According to LAK on r2SCAN geometries, an In atom (neighbours O at 2.03, 2.09, 2.13, 2.16 and 2.23 Å; H at 2.03 Å; nearest metal In at 3.17 Å; 2.03 Å from the defect) at interstitial H (charge 0; as H on metal; nearest metals In at 2.0 Å, In at 2.1 Å, Zn at 3.1 Å, In at 3.2 Å and In at 3.5 Å) in amorphous In-Zn-O with In:Zn = 5:1 (remark: a learned potential made the glass; the structure isn't a minimum in HSE06; the isotropic part lacks core polarization; this form is never the stable one in HSE06) has an isotropic ¹¹⁵In hyperfine coupling of -315 MHz, a principal ¹¹⁵In hyperfine value (smallest in size) of -296 MHz, a principal ¹¹⁵In hyperfine value (middle in size) of -322 MHz and a principal ¹¹⁵In hyperfine value (largest in size) of -326 MHz.
According to LAK on r2SCAN geometries, an In atom (neighbours O at 2.04, 2.06, 2.13, 2.20 and 2.23 Å; nearest metal Ga at 2.86 Å; 3.81 Å from the defect) at an O vacancy (charge +1; the missing O was bonded to 2 In and 2 Ga; nearest metals Ga at 1.9 Å, In at 2.1 Å, Ga at 2.5 Å, In at 2.6 Å and Ga at 3.4 Å) in amorphous InGaZnO4 with a low mass density of 5.53 g cm⁻³ (remark: not checked against measurements; a learned potential made the glass; the isotropic part lacks core polarization; this form is never the stable one in HSE06) has an isotropic ¹¹⁵In hyperfine coupling of 39.8 MHz, a principal ¹¹⁵In hyperfine value (smallest in size) of 39.0 MHz, a principal ¹¹⁵In hyperfine value (middle in size) of 39.2 MHz and a principal ¹¹⁵In hyperfine value (largest in size) of 41.2 MHz.